DFT results

Task: estimate the r²SCAN result for the (001) stannite-type Cu2FeGeS4 surface (outermost layer a half-occupied layer of Cu, subsurface 2 S, from the bulk band edges).
Answer: electron affinity χ 4.21 eV

Task: estimate the r²SCAN result for the (011) LiSr2Si3 surface (Fddd) (outermost layer LiSi, subsurface 2 Sr).
Answer: γ_surf 0.69 J/m2